formula	case	method	remark	result
HF-driven scission of the Ge–O bond of Ge(GeH₃)₃–OGeH₃, a cluster model of native germanium oxide, in aqueous solution	explicit solvation by 3 further H2O, 1 mol dm⁻³ etchant, by an associative mechanism	r2SCAN-D4/SMD//B3LYP-D4	this method missed its lab check	Gibbs energy change ΔG for forming the prereaction complex from the separated reactants at 25 °C 13.8 kJ mol⁻¹; ΔGIM relative to the sum of the isolated reactants (adduct intermediate, T = 25 °C) 20.6 kJ mol⁻¹; Gibbs free energy of the product complex relative to the separated reactants at 25 °C 16.9 kJ mol⁻¹
Si-Si bond oxidation of SiF₃-Si(GeH₃)₃ (SiGe cluster model) by HO₂⁻ in aqueous solution	3 extra explicit H2O, [etchant] = 1 M, multistep oxidation pathway	ωB97M-V/C-PCM//B3LYP-D4	this method missed its lab check	Gibbs energy change ΔG for forming the prereaction complex from the separated reactants at 25 °C 20.5 kJ mol⁻¹; ΔGIM relative to the sum of the isolated reactants (adduct intermediate, T = 25 °C) -64.5 kJ mol⁻¹; TS2 free energy relative to the sum of the isolated reactants (Si-O forms as Si-Si and O-O break with H transfer, T = 25 °C) -26.9 kJ mol⁻¹; Gibbs free energy of the product complex relative to the separated reactants at 25 °C -583.6 kJ mol⁻¹
aqueous-phase oxidation of Si(GeH₃)(SiH₃)(OH)-GeH₃ (a model cluster for SiGe) with H₂O₂ at the Si-Ge bond	3 extra explicit H2O, [etchant] = 1 M, multistep oxidation pathway	r2SCAN-D4/SMD//B3LYP-D4	this method missed its lab check	Gibbs energy change ΔG for forming the prereaction complex from the separated reactants at 25 °C 15.0 kJ mol⁻¹; ΔGIM relative to the sum of the isolated reactants (adduct intermediate, T = 25 °C) 61.2 kJ mol⁻¹; Gibbs free energy of TS2 relative to the free reactants at 25 °C (Ge–O forms, Si–Ge breaks, O–O breaks and 4 H transfers) 60.1 kJ mol⁻¹; Gibbs free energy of the product complex relative to the separated reactants at 25 °C -423.8 kJ mol⁻¹
the aqueous cleavage of the Si-N bond of SiF3-NHSiF3 (a cluster model of silicon nitride) by HF2⁻	3 further explicit waters, etchant at 1 mol/L, associative path	ωB97M-V/C-PCM//B3LYP-D4	this method missed its lab check	Gibbs energy change ΔG for forming the prereaction complex from the separated reactants at 25 °C 20.6 kJ mol⁻¹; free energy of the Si–O bond-forming transition state TS1 relative to the isolated reactants at 25 °C 22.8 kJ mol⁻¹; Gibbs free energy at 25 °C of adduct intermediate Int1 referenced to the infinitely separated reactants -20.5 kJ mol⁻¹; ΔG of the second intermediate vs. separated reactants (adduct, 25 °C) -26.8 kJ mol⁻¹; Gibbs energy ΔG at 25 °C of the third TS referenced to the separated reactants (Si–F bond formation accompanied by 2 hydrogen transfers) 11.4 kJ mol⁻¹; Gibbs energy of the third reaction intermediate (adduct) minus the summed Gibbs energies of the individual reactants at 25 °C -22.8 kJ mol⁻¹
wet-etch step in which F⁻ cleaves the Si-O bond of Si(C₆H₅)(OH)₂-OSiH₃, a cluster representing a low-κ film or a silane monolayer, in aqueous solution	explicit solvation by 3 further H2O, 1 mol dm⁻³ etchant, by an associative mechanism	ωB97M-V/C-PCM//B3LYP-D4	this method missed its lab check	Gibbs energy change ΔG for forming the prereaction complex from the separated reactants at 25 °C 7.1 kJ mol⁻¹; free energy of the Si–F bond-forming transition state TS1 relative to the isolated reactants at 25 °C 34.8 kJ mol⁻¹; ΔGIM relative to the sum of the isolated reactants (adduct intermediate, T = 25 °C) 25.7 kJ mol⁻¹; ΔG of TS2 vs. separated reactants (Si–O cleavage, 25 °C) 55.3 kJ mol⁻¹; Gibbs free energy of the product complex relative to the separated reactants at 25 °C 25.6 kJ mol⁻¹
breaking of the Si–N bond by two molecules of aqueous HF in a Si(NHSiH₃)₂(NH₂)-NHSiH₃ cluster representing silicon nitride	3 extra explicit H2O, [preassociated etchant] = 1 M, associative mechanism	ωB97M-V/C-PCM//B3LYP-D4	this method missed its lab check	Gibbs energy change ΔG for forming the prereaction complex from the separated reactants at 25 °C -11.2 kJ mol⁻¹; relative Gibbs energy of TS1 (Si-F bond forming and H transfer, 25 °C, separated reactants taken as zero) 23.7 kJ mol⁻¹; Gibbs free energy at 25 °C of adduct intermediate Int1 referenced to the infinitely separated reactants -36.0 kJ mol⁻¹; Gibbs free energy of TS2 (2 H transfers) relative to the separated reactants at 25 °C -20.8 kJ mol⁻¹; ΔG of the second intermediate vs. separated reactants (adduct, 25 °C) -33.6 kJ mol⁻¹; ΔG(TS3, Si–N cleavage) vs. separated reactants at 25 °C -2.2 kJ mol⁻¹
the aqueous cleavage of the Al-As bond of Al(OH)2(H2O)-AsH2 (a cluster model of AlAs) by H3PO4	3 further explicit waters, etchant at 1 mol/L, a path on which the metal first binds the new group	LC-ωPBE-D3(BJ)/SMD//B3LYP-D4	this method missed its lab check; includes the metal's uptake of water; the metal may hold too few waters	Gibbs energy change ΔG for forming the prereaction complex from the separated reactants at 25 °C -20.4 kJ mol⁻¹; free energy of the Al–O bond-forming transition state TS1 relative to the isolated reactants at 25 °C 7.9 kJ mol⁻¹; free-energy difference at 25 °C (first intermediate, with the bond intact and a non-water entering group attached to the metal, minus separated reactants) 2.1 kJ mol⁻¹; Gibbs free energy of TS2 (2 H transfers) relative to the separated reactants at 25 °C 2.8 kJ mol⁻¹; Gibbs free energy of the second intermediate (bond intact, new non-water ligand on the metal) relative to the separated reactants at 25 °C -52.9 kJ mol⁻¹; G(TS3, H transfer) − G(isolated reactants) at 25 °C -8.4 kJ mol⁻¹
Ge–Ge bond breaking in GeH(OH)₂–GeH₃ by neutral HF accompanied by H₃O⁺ in aqueous medium, a molecular model of germanium	3 extra explicit H2O, [preassociated etchant] = 1 M, associative mechanism	ωB97M-V/SMD//B3LYP-D4	this method missed its lab check	Gibbs energy change ΔG for forming the prereaction complex from the separated reactants at 25 °C 8.3 kJ mol⁻¹; Gibbs free energy at 25 °C of adduct intermediate Int1 referenced to the infinitely separated reactants 69.0 kJ mol⁻¹; free energy of the Ge–Ge cleavage transition state TS2 at 25 °C relative to the reactants at infinite separation 155.0 kJ mol⁻¹; Gibbs free energy of the second intermediate (bond cleaved, new group on the central atom) relative to the separated reactants at 25 °C 149.0 kJ mol⁻¹; Gibbs free energy change at 25 °C from the separated reactants to the third transition state (2 H transfers) 149.3 kJ mol⁻¹; Gibbs free energy of the product complex relative to the separated reactants at 25 °C -0.4 kJ mol⁻¹
aqueous-phase oxidation of Al(OH)₂(H₂O)-NH₂ (a model cluster for AlN) with H₂O₂ at the Al-N bond	3 extra explicit H2O, [etchant] = 1 M, multistep oxidation pathway	PBE0-D3(BJ)/SMD//B3LYP-D4	this method missed its lab check; includes the metal's uptake of water; the metal may hold too few waters	Gibbs energy change ΔG for forming the prereaction complex from the separated reactants at 25 °C 5.5 kJ mol⁻¹; Gibbs energy change at 25 °C on going from the separated reactants to transition state 1 (Al-O formation accompanied by 2 H transfers) 42.7 kJ mol⁻¹; Gibbs free energy of the intermediate (bond intact, new non-water ligand on the metal) relative to the separated reactants at 25 °C 22.1 kJ mol⁻¹; relative Gibbs energy of TS2 at 25 °C (forming N–O, breaking Al–N and O–O, transferring H, separated reactants = 0) 134.6 kJ mol⁻¹; Gibbs free energy of the product complex relative to the separated reactants at 25 °C -99.8 kJ mol⁻¹
Sn–O bond rupture of the Sn(OH)₃–OGa(OH)₂(H₂O) cluster by water-solvated HF₂⁻ (model for oxides of In, Ga, Zn or Sn, as in IGZO or ITO)	3 additional explicit waters, etchant concentration 1 mol/L, via initial coordination of the entering group to the metal	ωB97M-V/SMD//B3LYP-D4	this method missed its lab check; includes the metal's uptake of water; the metal may hold too few waters; forms with a further bridge, which can be much lower, were left out	Gibbs energy change ΔG for forming the prereaction complex from the separated reactants at 25 °C -67.6 kJ mol⁻¹; relative Gibbs energy of TS1 (Sn-F bond forming and H transfer, 25 °C, separated reactants taken as zero) -35.4 kJ mol⁻¹; ΔG of TS2 vs. separated reactants (Sn–O cleavage, 25 °C) -48.5 kJ mol⁻¹
aqueous cleavage of the Si-O bond of Si(OH)3-OPO(OH)2 (a cluster model of phosphosilicate glass) by HF with H3PO4	3 extra explicit H2O, [preassociated etchant] = 1 M, associative mechanism	LC-ωPBE-D3(BJ)/SMD//B3LYP-D4	this method missed its lab check	Gibbs energy change ΔG for forming the prereaction complex from the separated reactants at 25 °C -9.4 kJ mol⁻¹; Gibbs energy change at 25 °C on going from the separated reactants to transition state 1 (Si-F formation accompanied by 2 H transfers) 33.4 kJ mol⁻¹; ΔGIM relative to the sum of the isolated reactants (adduct intermediate, T = 25 °C) -9.7 kJ mol⁻¹; ΔG of TS2 vs. separated reactants (Si–O cleavage, 25 °C) -1.7 kJ mol⁻¹; Gibbs free energy of the product complex relative to the separated reactants at 25 °C -23.0 kJ mol⁻¹
Al(OH)₂(H₂O)-OSi(OH)₃ + HF₂⁻ reaction in water (Al–O bond breaking, Al silicate cluster model)	3 additional explicit waters, etchant concentration 1 mol/L, via initial coordination of the entering group to the metal	ωB97M-V/SMD//B3LYP-D4	this method missed its lab check; includes the metal's uptake of water; the metal may hold too few waters; forms with a further bridge, which can be much lower, were left out	Gibbs energy change ΔG for forming the prereaction complex from the separated reactants at 25 °C -23.0 kJ mol⁻¹
aqueous cleavage of the Si-O bond of Si(OH)3-OC(O)CH3 (a cluster model of deposited SiO2) by HF with H3O⁺	3 extra explicit H2O, [preassociated etchant] = 1 M, associative mechanism	PBE0-D3(BJ)/SMD//B3LYP-D4	this method missed its lab check	Gibbs energy change ΔG for forming the prereaction complex from the separated reactants at 25 °C 18.2 kJ mol⁻¹; relative Gibbs energy of TS1 (Si-F bond forming and H transfer, 25 °C, separated reactants taken as zero) 48.4 kJ mol⁻¹; ΔGIM relative to the sum of the isolated reactants (adduct intermediate, T = 25 °C) 12.7 kJ mol⁻¹; Gibbs free energy of the product complex relative to the separated reactants at 25 °C -17.2 kJ mol⁻¹
Si(SiH₃)(OH)₂-SiH₃ + HO₂⁻ reaction in water (Si–Si bond oxidation, silicon cluster model)	4 extra explicit H2O, [etchant] = 1 M, multistep oxidation pathway	r2SCAN-D4/SMD//B3LYP-D4	this method missed its lab check	Gibbs energy change ΔG for forming the prereaction complex from the separated reactants at 25 °C -21.6 kJ mol⁻¹; free energy of the Si–O bond-forming transition state TS1 relative to the isolated reactants at 25 °C 13.3 kJ mol⁻¹; ΔGIM relative to the sum of the isolated reactants (adduct intermediate, T = 25 °C) -8.9 kJ mol⁻¹; TS2 free energy relative to the sum of the isolated reactants (Si-O forms as Si-Si and O-O break with H transfer, T = 25 °C) -20.6 kJ mol⁻¹; Gibbs free energy of the product complex relative to the separated reactants at 25 °C -553.5 kJ mol⁻¹
the aqueous cleavage of the Si-As bond of SiH2(OH)-AsH2 (a cluster model of arsenic-doped silicon) by water (helped by H3PO4)	3 further explicit waters, etchant at 1 mol/L, direct path with no adduct	ωB97M-V/SMD//B3LYP-D4	this method missed its lab check	Gibbs energy change ΔG for forming the prereaction complex from the separated reactants at 25 °C 21.8 kJ mol⁻¹; G_rel of the first TS (H transfer) at 25 °C, referenced to the free reactants 83.4 kJ mol⁻¹; G_rel (intermediate, scissile bond intact, 25 °C, zero at separated reactants) 67.9 kJ mol⁻¹; Gibbs energy of the second transition state relative to the separated reactants (Si-O forms, Si-As breaks and H transfer, 25 °C) 69.6 kJ/mol; Gibbs free energy of the product complex relative to the separated reactants at 25 °C -44.3 kJ mol⁻¹
aqueous Sc-O scission with H₂O₂ as the etching species (no O-O cleavage, ScF₂(H₂O)-OSc(OH)₂(H₂O) cluster for Sc₂O₃)	3 additional explicit waters, etchant concentration 1 mol/L, via initial coordination of the entering group to the metal	ωB97M-V/SMD//B3LYP-D4	this method missed its lab check; includes the metal's uptake of water; the metal may hold too few waters; forms with a further bridge, which can be much lower, were left out	Gibbs energy change ΔG for forming the prereaction complex from the separated reactants at 25 °C -79.6 kJ mol⁻¹; free energy of the Sc–O bond-forming transition state TS1 relative to the isolated reactants at 25 °C -60.5 kJ mol⁻¹; free-energy difference at 25 °C (first intermediate, with the bond intact and a non-water entering group attached to the metal, minus separated reactants) -89.1 kJ mol⁻¹; Gibbs free energy of the second intermediate (bond intact, new non-water ligand on the metal) relative to the separated reactants at 25 °C -97.6 kJ mol⁻¹; Gibbs energy ΔG at 25 °C of the third intermediate referenced to the separated reactants (uncleaved bond, new ligand other than water at the metal centre) -93.2 kJ mol⁻¹; ΔG‡ of TS4 (Sc–O bond scission) measured from the separated reactants at 25 °C -48.0 kJ mol⁻¹
NH₃-mediated hydrolytic cleavage of the silicon–hydrogen bond of Si(SiH₃)F₂-H (a molecular model of silicon) in water	explicit solvation by 3 further H2O, 1 mol dm⁻³ etchant, by an associative mechanism	ωB97M-V/C-PCM//B3LYP-D4	this method missed its lab check	Gibbs energy change ΔG for forming the prereaction complex from the separated reactants at 25 °C 27.6 kJ mol⁻¹; Gibbs energy change at 25 °C on going from the separated reactants to transition state 1 (Si-O formation accompanied by 2 H transfers) 29.8 kJ mol⁻¹; ΔGIM relative to the sum of the isolated reactants (adduct intermediate, T = 25 °C) -14.8 kJ mol⁻¹; ΔG‡ of TS2 (Si–H scission with H transfer, 25 °C) measured from the separated reactants 42.4 kJ mol⁻¹; Gibbs free energy of the product complex relative to the separated reactants at 25 °C -94.7 kJ mol⁻¹
the aqueous oxidation of the Si-H bond of Si(OSiH3)2(SiH3)-H (a cluster model of silicon's native oxide) by H2O2 with NH3	3 further explicit waters, etchant at 1 mol/L, its parts already together, multistep oxidation	LC-ωPBE-D3(BJ)/SMD//B3LYP-D4	this method missed its lab check	Gibbs energy change ΔG for forming the prereaction complex from the separated reactants at 25 °C 32.6 kJ mol⁻¹; relative Gibbs energy of TS1 (Si-O bond forming and H transfer, 25 °C, separated reactants taken as zero) 41.6 kJ mol⁻¹; ΔGIM relative to the sum of the isolated reactants (adduct intermediate, T = 25 °C) 28.6 kJ mol⁻¹; ΔG(25 °C) for separated reactants → TS2 (Si–H and O–O cleavage with H–O formation and H transfer) 102.0 kJ mol⁻¹; Gibbs free energy of the product complex relative to the separated reactants at 25 °C -436.6 kJ mol⁻¹
the aqueous oxidation of the Si-Ge bond of Si(GeH3)(OH)2-GeH3 (a cluster model of SiGe) by H2O2	4 further explicit waters, etchant at 1 mol/L, multistep oxidation	LC-ωPBE-D3(BJ)/SMD//B3LYP-D4	this method missed its lab check	Gibbs energy change ΔG for forming the prereaction complex from the separated reactants at 25 °C 14.7 kJ mol⁻¹; relative Gibbs energy of TS1 (Si-O bond forming and H transfer, 25 °C, separated reactants taken as zero) 69.8 kJ mol⁻¹; ΔGIM relative to the sum of the isolated reactants (adduct intermediate, T = 25 °C) 67.5 kJ mol⁻¹; Gibbs free energy of TS2 relative to the free reactants at 25 °C (Ge–O forms, Si–Ge breaks, O–O breaks and 2 H transfers) 99.9 kJ mol⁻¹; Gibbs free energy of the product complex relative to the separated reactants at 25 °C -448.4 kJ mol⁻¹
the aqueous oxidation of the Si-H bond of Si(SiH3)3-H (a cluster model of silicon) by HO2⁻	6 further explicit waters, etchant at 1 mol/L, one-step oxidation	LC-ωPBE-D3(BJ)/SMD//B3LYP-D4	this method missed its lab check	Gibbs energy change ΔG for forming the prereaction complex from the separated reactants at 25 °C 15.7 kJ mol⁻¹; ΔG‡ relative to separated reactants (Si-O and H-O forming, Si-H and O-O breaking, 25 °C) 131.9 kJ mol⁻¹; Gibbs free energy of the product complex relative to the separated reactants at 25 °C -395.4 kJ mol⁻¹
splitting of GeH(SiH₃)₂-SiH₃ (model cluster for SiGe) at its Ge–Si bond by the OH⁻ anion together with the N(CH₃)₄⁺ cation in aqueous medium	3 extra explicit H2O, [preassociated etchant] = 1 M, direct route, no adduct	ωB97M-V/C-PCM//B3LYP-D4	this method missed its lab check	Gibbs energy change ΔG for forming the prereaction complex from the separated reactants at 25 °C 39.1 kJ mol⁻¹; relative free energy of the first TS at 25 °C (Ge–O formation, Ge–Si rupture and H transfer, separated reactants taken as zero) 113.9 kJ mol⁻¹; Gibbs free energy of the intermediate (bond cleaved, new group on the central atom) relative to the separated reactants at 25 °C 103.2 kJ mol⁻¹; Gibbs free energy change from the isolated reactants to the second transition state (hydrogen transfer) at 25 °C 115.2 kJ mol⁻¹; Gibbs free energy of the product complex relative to the separated reactants at 25 °C 33.6 kJ mol⁻¹
Si–N bond cleavage by aqueous HF₂⁻ in the silicon nitride cluster model SiF₃-N(SiH₃)₂	explicit solvation by 2 further H2O, 1 mol dm⁻³ etchant, by an associative mechanism	DLPNO-CCSD(T)/CBS//B3LYP-D4 plus ωB97M-V/SMD solvation	this method missed its lab check	Gibbs energy change ΔG for forming the prereaction complex from the separated reactants at 25 °C 25.6 kJ mol⁻¹; relative Gibbs energy of TS1 (Si-F bond forming and H transfer, 25 °C, separated reactants taken as zero) 28.1 kJ mol⁻¹; Gibbs free energy at 25 °C of adduct intermediate Int1 referenced to the infinitely separated reactants -19.8 kJ mol⁻¹; free energy of the second transition state (Si–F bond formation and hydrogen transfer) with respect to the isolated reactants at 25 °C 14.4 kJ mol⁻¹; ΔG of the second intermediate vs. separated reactants (adduct, 25 °C) 12.8 kJ mol⁻¹; Gibbs free energy change at 25 °C from the separated reactants to the third transition state (2 H transfers) 31.5 kJ mol⁻¹
Si(OH)₃-OGe(OH)₃ + H₂F₃⁻ reaction (aqueous, Si-O cleavage, SiGe oxide cluster model)	explicit solvation by 3 further H2O, 1 mol dm⁻³ etchant, by an associative mechanism	LC-ωPBE-D3(BJ)/SMD//B3LYP-D4	this method missed its lab check	Gibbs energy change ΔG for forming the prereaction complex from the separated reactants at 25 °C 2.9 kJ mol⁻¹; free energy of the Si–F bond-forming transition state TS1 relative to the isolated reactants at 25 °C 46.1 kJ mol⁻¹; Gibbs free energy at 25 °C of adduct intermediate Int1 referenced to the infinitely separated reactants 27.4 kJ mol⁻¹; ΔG of the second intermediate vs. separated reactants (adduct, 25 °C) 23.7 kJ mol⁻¹; Gibbs free energy of the product complex relative to the separated reactants at 25 °C -1.3 kJ mol⁻¹
aqueous cleavage of the Si-N bond of the silicon-rich nitride cluster model Si(SiH₃)₃-NHSiH₃ by OH⁻	explicit solvation by 3 further H2O, 1 mol dm⁻³ etchant, by an associative mechanism	r2SCAN-D4/SMD//B3LYP-D4	this method missed its lab check	Gibbs energy change ΔG for forming the prereaction complex from the separated reactants at 25 °C 25.5 kJ mol⁻¹; free energy of the Si–O bond-forming transition state TS1 relative to the isolated reactants at 25 °C 38.2 kJ mol⁻¹; ΔGIM relative to the sum of the isolated reactants (adduct intermediate, T = 25 °C) 19.5 kJ mol⁻¹; free-energy change from the separated reactants to the second transition state (Si–N bond scission accompanied by hydrogen transfer) at 25 °C 57.0 kJ mol⁻¹; Gibbs free energy of the product complex relative to the separated reactants at 25 °C -32.3 kJ mol⁻¹
the aqueous cleavage of the W-O bond of WO2(OH)-OWO2OH (a cluster model of WO3) by F⁻	6 further explicit waters, etchant at 1 mol/L, a path on which the metal first binds the new group	ωB97M-V/C-PCM//B3LYP-D4	this method missed its lab check; includes the metal's uptake of water; the metal may hold too few waters; forms with a further bridge, which can be much lower, were left out	Gibbs energy change ΔG for forming the prereaction complex from the separated reactants at 25 °C -126.7 kJ mol⁻¹; free energy of the W–F bond-forming transition state TS1 relative to the isolated reactants at 25 °C -100.7 kJ mol⁻¹; Gibbs free energy of the intermediate (bond intact, new non-water ligand on the metal) relative to the separated reactants at 25 °C -153.5 kJ mol⁻¹; ΔG of TS2 vs. separated reactants (W–O cleavage, 25 °C) -112.4 kJ mol⁻¹; Gibbs free energy of the product complex relative to the separated reactants at 25 °C -111.4 kJ mol⁻¹
Si(SiH₃)₃-Br + OH⁻ (Si-Br cleavage in water, cluster model of halogen-etched Si)	no added explicit waters, c(etchant) = 1 mol dm⁻³, adduct-free direct pathway	r2SCAN-D4/SMD//B3LYP-D4	this method missed its lab check; with so few waters the separated reactants lie too high, so the etchant seems too reactive	Gibbs energy change ΔG for forming the prereaction complex from the separated reactants at 25 °C 15.4 kJ mol⁻¹; Gibbs free energy of the product complex relative to the separated reactants at 25 °C -142.2 kJ mol⁻¹
aqueous Ge-Se scission with H₃PO₄ as the etching species (GeH₂(OH)-SeGeH₃ cluster for GeSe)	direct mechanism with no adduct intermediate, 3 additional explicit waters, etchant concentration 1 mol/L	LC-ωPBE-D3(BJ)/SMD//B3LYP-D4	this method missed its lab check	Gibbs energy change ΔG for forming the prereaction complex from the separated reactants at 25 °C 14.6 kJ mol⁻¹; Gibbs free energy of the product complex relative to the separated reactants at 25 °C 37.9 kJ mol⁻¹
aqueous cleavage of the Ga-O bond of Ga(OH)2(H2O)-OZn(OH)(H2O)2 (a cluster model of an oxide of In, Ga, Zn or Sn, such as IGZO or ITO) by oxalic acid	3 additional explicit waters, etchant concentration 1 mol/L, via initial coordination of the entering group to the metal	ωB97M-V/C-PCM//B3LYP-D4	this method missed its lab check; includes the metal's uptake of water; the metal may hold too few waters; forms with a further bridge, which can be much lower, were left out	Gibbs energy change ΔG for forming the prereaction complex from the separated reactants at 25 °C -70.5 kJ mol⁻¹; free energy of the Ga–O bond-forming transition state TS1 relative to the isolated reactants at 25 °C -10.4 kJ mol⁻¹; Gibbs free energy of the second intermediate (bond intact, new non-water ligand on the metal) relative to the separated reactants at 25 °C -96.9 kJ mol⁻¹; ΔG(TS3, Ga–O cleavage + H transfer) vs. separated reactants at 25 °C -38.1 kJ mol⁻¹; Gibbs free energy of the product complex relative to the separated reactants at 25 °C -67.1 kJ mol⁻¹
the aqueous cleavage of the Si-O bond of Si(OH)F2-OSiH3 (a cluster model of SiO2) by acid hydrolysis with H3O⁺	2 further explicit waters, etchant at 1 mol/L, associative path	ωB97M-V/SMD//B3LYP-D4	this method missed its lab check; probably too high, as the hydronium must stay beside the bond	Gibbs energy change ΔG for forming the prereaction complex from the separated reactants at 25 °C 28.2 kJ mol⁻¹; free energy of the Si–O bond-forming transition state TS1 relative to the isolated reactants at 25 °C 55.6 kJ mol⁻¹; Gibbs free energy at 25 °C of adduct intermediate Int1 referenced to the infinitely separated reactants 50.5 kJ mol⁻¹; Gibbs free energy change from the isolated reactants to the second transition state (hydrogen transfer) at 25 °C 76.6 kJ mol⁻¹; ΔG of the second intermediate vs. separated reactants (adduct, 25 °C) 70.9 kJ mol⁻¹; G(TS3, H transfer) − G(isolated reactants) at 25 °C 74.3 kJ mol⁻¹
cleavage of the SiH₂-Si back bond (the Si-Si bond) by aqueous F⁻ and NH₄⁺ on an edge of a ten-atom Si cluster capped with H, representing a Si(100) face	3 extra explicit H2O, [preassociated etchant] = 1 M, associative mechanism	LC-ωPBE-D3(BJ)/SMD//B3LYP-D4	this method missed its lab check	Gibbs energy change ΔG for forming the prereaction complex from the separated reactants at 25 °C 24.5 kJ mol⁻¹; free energy of the Si–F bond-forming transition state TS1 relative to the isolated reactants at 25 °C 60.6 kJ mol⁻¹; Gibbs free energy at 25 °C of adduct intermediate Int1 referenced to the infinitely separated reactants 57.0 kJ mol⁻¹; free energy of the Si–Si cleavage transition state TS2 at 25 °C relative to the reactants at infinite separation 119.7 kJ mol⁻¹; Gibbs free energy of the second intermediate (bond cleaved, new group on the central atom) relative to the separated reactants at 25 °C 97.9 kJ mol⁻¹; Gibbs energy at 25 °C of the third activated complex (formation of the Si–O bond and transfer of hydrogen) taking the separated reactants as zero 116.2 kJ mol⁻¹
Si–H bond-breaking reaction of SiH(OH)₂-H with HF in water	explicit solvation by 3 further H2O, 1 mol dm⁻³ etchant, by an associative mechanism	r2SCAN-D4/SMD//B3LYP-D4	this method missed its lab check	Gibbs energy change ΔG for forming the prereaction complex from the separated reactants at 25 °C 12.5 kJ mol⁻¹; Gibbs energy change at 25 °C on going from the separated reactants to transition state 1 (Si-F formation accompanied by 2 H transfers) 42.7 kJ mol⁻¹; ΔGIM relative to the sum of the isolated reactants (adduct intermediate, T = 25 °C) 37.6 kJ mol⁻¹; ΔG‡ of TS2 (Si–H scission with H transfer, 25 °C) measured from the separated reactants 45.9 kJ mol⁻¹; Gibbs free energy of the product complex relative to the separated reactants at 25 °C -99.0 kJ mol⁻¹
hydrolysis of Si(CH₂SiH₃)(OH)₂–NHSiH₃ (a cluster mimicking SiCN) at the Si–N bond promoted by NH₃(aq)	explicit solvation by 3 further H2O, 1 mol dm⁻³ etchant, by an associative mechanism	ωB97M-V/C-PCM//B3LYP-D4	this method missed its lab check	Gibbs energy change ΔG for forming the prereaction complex from the separated reactants at 25 °C 27.4 kJ mol⁻¹; relative Gibbs energy of TS1 (Si-O bond forming and H transfer, 25 °C, separated reactants taken as zero) 71.7 kJ mol⁻¹; Gibbs free energy at 25 °C of adduct intermediate Int1 referenced to the infinitely separated reactants 64.8 kJ mol⁻¹; Gibbs free energy change from the isolated reactants to the second transition state (hydrogen transfer) at 25 °C 78.1 kJ mol⁻¹; ΔG of the second intermediate vs. separated reactants (adduct, 25 °C) 45.6 kJ mol⁻¹; Gibbs free energy of the product complex relative to the separated reactants at 25 °C -14.2 kJ mol⁻¹